Simulation summary

SrBi6V4O20 in P-1 was studied in r²SCAN, where its K0 equals 50 GPa.
Within r2SCAN+U, La4Co3O9 in Pnma is found to have a K0 of 114 GPa.
Within r²SCAN, CuGd2KS4 in Cmcm is found to have a K0 of 56 GPa.
Within r2SCAN+rVV10, Au3In3Pd2 in P-62m is found to have a K0 of 129 GPa.
AgGaSeTe in Cc was studied in r²SCAN, where its K0 equals 51 GPa.
Within r2SCAN+rVV10, EuI6Pb2 in P-31m is found to have a K0 of 14 GPa.
B4PuRu in Cmmm was studied in r²SCAN, where its K0 equals 231 GPa.
Mn3Rb2Te4 in Ibam was studied in r²SCAN, where its K0 equals 20 GPa.
Within r²SCAN, Ni8U in I4/mmm is found to have a K0 of 211 GPa.
Experiment gives NiZr2 (I4/mcm) a bulk modulus of 119 GPa (CuAl2 (C16) type, extrapolated to 0 K). Within r²SCAN, CuAl2-type NiZr2 is found to have a K0 of 123 GPa.
Within r2SCAN+rVV10, HfTeO5 in C2/c is found to have a K0 of 215 GPa.
Within r²SCAN, Ag2AsSe3 in P-1 is found to have a K0 of 23 GPa.